When Ga-doped wurtzite Al0.67Sc0.33N with Ga on 16.7% of cation sites (film orientation (0001), biaxial strain +1%, one Al24Sc16Ga8N48 SQS, switching path: uniform, via layered hexagonal) is calculated with HSE06 on r2SCAN+rVV10 geometries (remark: not checked against measurements), the ferroelectric switching energy barrier is 208.4 meV per formula unit.

We ran r2SCAN+rVV10 on wurtzite GaN with Mg on 8.33% of the cation sites and Nb on 4.17% of the cation sites (stress-free, one quasi-random Ga42Mg4Nb2N48 cell, lowest unconstrained path found for polarization reversal in 48 formula units) (remark: not checked against measurements) and found that its ferroelectric switching energy barrier is 111.1 meV per formula unit.

We ran LDA on Gd-doped wurtzite GaN with Gd on 16.7% of cation sites (film orientation (0001), biaxial strain +3%, one Ga40Gd8N48 SQS, switching path: uniform, via layered hexagonal) (remark: not checked against measurements) and found that its ferroelectric switching energy barrier is 326.2 meV per formula unit and its relative energy of the reversed state (initial state = 0, dopants not redistributed) is 1.3 meV per formula unit.

We ran PBEsol on wurtzite-phase Al0.75Sc0.25N in which 4.17% vacancies on the cation sublattice are compensated by 4.17% vacancies on the nitrogen sublattice (0 GPa, one Al34Sc12N46 quasirandom supercell, spatially uniform +P to −P switching through P6_3/mmc) (remark: not checked against measurements) and found that its ferroelectric switching energy barrier is 50.2 meV per formula unit and its relative energy of the reversed state (initial state = 0, dopants not redistributed) is 1.7 meV per formula unit.

When In,Ta-codoped polar orthorhombic HfO2 (Pca2₁) with 3.12% In and 3.12% Ta on the cation sites (no applied stress, Hf30InTaO64 quasirandom supercell (one configuration), homogeneous reversal via polar-spacer layer interchange) is calculated with r2SCAN (remark: not checked against measurements), the ferroelectric switching energy barrier is 55.0 meV per formula unit, the relative energy of the reversed state (initial state = 0, dopants not redistributed) is -0.2 meV per formula unit and the spontaneous polarization Ps (half the switched charge along c) is 51.8 μC/cm2.

When polar o-ZrO2 with 6.25% of the cations replaced by Ti ((001) film under +3% biaxial strain, one quasirandom Zr30Ti2O64 supercell, lowest of the unconstrained polarization-reversal paths found, 32 f.u. reversed) is calculated with r2SCAN+rVV10 (remark: not checked against measurements; the path passes a structure below both polar states; its saddle is one of uniform reversal), the ferroelectric switching energy barrier is 0.1 meV per formula unit.

We ran r2SCAN on Pca21-phase ZrO2 with calcium on 3.12% of its cation sites, 1.56% of its O sites vacant to compensate and a further 1.56% vacant without compensation (unstressed, one Zr31CaO62 SQS, uniform polarization inversion, polar → tetragonal → reversed polar) (remark: not checked against measurements) and found that its ferroelectric switching energy barrier is 36.8 meV per formula unit, its relative energy of the reversed state (initial state = 0, dopants not redistributed) is 21.0 meV per formula unit and its spontaneous polarization Ps (half the switched charge along c) is 46.7 μC/cm2.

We ran PBEsol on polar o-Hf0.5Zr0.5O2 with 6.25% of the cations replaced by Gd and 1.56% of the O sites left vacant as compensation (unstressed, one Hf15Zr15Gd2O63 SQS, uniform polarization inversion, polar → tetragonal → reversed polar) (remark: not checked against measurements; the tetragonal structure is distorted) and found that its ferroelectric switching energy barrier is 47.1 meV per formula unit, its relative energy of the reversed state (initial state = 0, dopants not redistributed) is 19.6 meV per formula unit and its spontaneous polarization Ps (half the switched charge along c) is 49.2 μC/cm2.

When wurtzite GaN with La on 8.33% of the cation sites ((0001) film at 0% biaxial strain, one quasi-random Ga44La4N48 cell, lowest unconstrained path found for polarization reversal in 48 formula units) is calculated with r2SCAN (remark: not checked against measurements), the ferroelectric switching energy barrier is 82.0 meV per formula unit.

When polar o-ZrO2 with 3.12% of the cations replaced by Si (stress-free, one Zr31SiO64 SQS, most favourable unconstrained ferroelectric reversal path identified in a cell of 32 f.u.) is calculated with PBEsol (remark: not checked against measurements; the path passes a structure below both polar states), the ferroelectric switching energy barrier is 4.8 meV per formula unit.

When AlN (wurtzite), Sc content 33.3% of all cation sites, Sc in alternate (0001) layers only (zero stress, Al32Sc16N48 supercell, homogeneous polarization switching via the layered hexagonal phase) is calculated with r2SCAN+rVV10 (remark: not checked against measurements), the ferroelectric switching energy barrier is 106.1 meV per formula unit and the relative energy of the reversed state (initial state = 0, dopants not redistributed) is 0.0 meV per formula unit.

When polar o-ZrO2 with 9.38% of the cations replaced by Ca and 4.69% of the O sites left vacant as compensation (fully relaxed, one Zr29Ca3O61 SQS, uniform shift-across (SA) switching path through Pbcm, O passing through the cation planes) is calculated with HSE06 on r2SCAN+rVV10 geometries (remark: not checked against measurements; the polar phase is strongly distorted; includes an atom's hop to another site), the ferroelectric switching energy barrier is 194.0 meV per formula unit.

We ran PBEsol on polar orthorhombic (Pca21) HfO2 with Ce on 6.25% of the cation sites ((111) film at 0% biaxial strain, one quasi-random Hf30Ce2O64 cell, uniform polarization reversal with the polar and spacer layers swapping roles) (remark: not checked against measurements; another path to the same state is lower) and found that its ferroelectric switching energy barrier is 79.7 meV per formula unit.

We ran LDA on wurtzite-structure AlN containing 16.7 at.% magnesium and 8.33 at.% tantalum relative to total cations ((0001) film under -1% biaxial strain, one quasirandom Al36Mg8Ta4N48 supercell, lowest of the unconstrained polarization-reversal paths found, 48 f.u. reversed) (remark: not checked against measurements) and found that its ferroelectric switching energy barrier is 86.4 meV per formula unit.

When wurtzite AlN with Ti on 4.17% of the cation sites and C on 4.17% of the anion sites (stress-free, one Al46Ti2C2N46 SQS, most favourable unconstrained ferroelectric reversal path identified in a cell of 48 f.u.) is calculated with LDA (remark: not checked against measurements), the ferroelectric switching energy barrier is 91.5 meV per formula unit.

When polar orthorhombic (Pca21) Hf0.5Zr0.5O2 with In on 12.5% of the cation sites and Nb on 12.5% of the cation sites (stress-free, one quasi-random Hf12Zr12In4Nb4O64 cell, uniform polarization reversal with the polar and spacer layers swapping roles) is calculated with PBEsol (remark: not checked against measurements; another path to the same state is lower), the ferroelectric switching energy barrier is 59.2 meV per formula unit.